Calculated properties

Task: estimate the r2SCAN+rVV10//rev-vdW-DF2 result for the reaction Ni(CH2CHCH2)* → Ni* + CH2CHCH2* on Ni-terminated δ-Ni2Si(100) (axes b < a < c) (remark: the same calculation in rev-vdW-DF2 missed its lab check; the saddle has no imaginary mode on a rigid slab).
Answer: activation energy from the adsorbed reactant 0.40 eV